Computed values

r2SCAN meta-GGA gives LaNiIn₆ in P4/mmm (remark: metallic, and in good metals electrons carry most of the heat) a B/G ratio of 2.26, a longitudinal sound velocity vL of 3.70 km/s, a transverse speed of sound of 1.95 km/s, a mean sound velocity vm of 2.18 km/s, a Debye temperature θD of 225 K and a lower limit of lattice thermal conductivity of 0.51 W m⁻¹ K⁻¹.
r2SCAN meta-GGA gives Au₂Al in Pnma a ρλ figure of merit along the worst transport axis of 22.6 ×10⁻¹⁶ Ω m².
r2SCAN meta-GGA predicts that Ti₃TaAl₂ in P-3m1 has a real part ε1 of the complex permittivity for 633 nm light of 3.9 and an imaginary permittivity ε″ at 633 nm of 25.
r2SCAN meta-GGA gives MnPd6Al5 in Cmmm a net magnetic moment μ of 0.00 Bohr magnetons per atom.